Simulation summary

At the PBEsol+SOC level, NdAlH6 (space group R-3m) shows a largest local spin magnetic moment μ_spin of 2.813 μ_B and a maximum absolute site-resolved orbital moment m_orb of 2.608 μ_B. According to r²SCAN+SOC, monoclinic RhCu₅ intermetallic (space group C2/m) (remark: doubtful: it includes the strain energy of another functional's geometry) has a formation energy per atom of 0.02 eV per atom. At the DFT-r2SCAN level, triclinic yttrium bismuth scandium oxide YBi₅Sc₂O₁₂ (space group P1) shows a volume of 15.6 Å³/atom. According to DFT-PBEsol, a (100) slab of monoclinic Ge1 Ir1 Se1 (space group P2₁) (11.2 Å slab) has a surface energy of 1.03 J/m^2. At the DFT-HSE06 level, Ta_Hf in tetragonal HfNi₂ZnAl₄ intermetallic (space group I4/mmm) (sublattice concentration 1/4) shows an electronic DOS in a window of about ±0.4 eV centered on the Fermi energy of 0.274 states/eV per atom. At the GAM level, the (10-11) surface of VW8Mo4 (space group R-3m) (7.6 Å film) shows a work function φ of 4.09 eV. According to DFT-HSE06, the (10-10) surface of Ti2ZnAl3 (space group P63/mmc) (8.9 Å film) has a calculated VBM–CBM gap of 0.00 eV. According to optB88-vdW, neutral V_Mo in tetragonal Ge4 Mo1 Si4 W3 (space group P4mm) (pure-element reservoirs, 48-atom supercell) (remark: doubtful: it includes the strain energy of another functional's geometry) has a defect formation energy of 2.92 eV.